{"compound": "Cs7LiPb8", "space_group": "No. 205", "method": "r²SCAN+rVV10", "density [g/cc]": 5.66, "energy relative to competing phases [meV per atom]": 11, "atomisation energy per atom [eV/atom]": 2.39}
{"compound": "Sn9W4S23", "space_group": "No. 143", "method": "HSE06+D3", "V/N [Å3/atom]": 21.4}
{"compound": "LaBi3Sn3Se3S9", "space_group": "No. 161", "method": "HSE06", "theoretical energy gap [eV]": 2.25}
{"compound": "CrB-type niobium monoboride", "method": "r2SCAN", "density [g/cc]": 7.54, "energy relative to competing phases [meV per atom]": -49, "atomisation energy per atom [eV/atom]": 7.16, "total density of states (TDOS) at E_F [per eV per atom]": 0.23, "measured": "density 7.6 g/cm³ (orthorhombic, theoretical density)"}